r2SCAN + T-matrix and Boltzmann transport predicts that Er on C's site in 4H-SiC in P63mc (4H polytype, quasi-cubic (k) C site, charge +2, 1 unpaired electron, Er relaxed off the site, no free-carrier scattering, 1e20 defects/cm³) (remark: this method missed its lab check on dopants that give free carriers; the defect's scattering is probably a little low; leaves out scattering by the defect's spin or reorientation) has a phonon thermal conductivity normal to the c-axis at room temperature of 84.0 W/(m K) and a lattice contribution to the thermal conductivity in the c direction at room temperature of 90.5 W/(m K).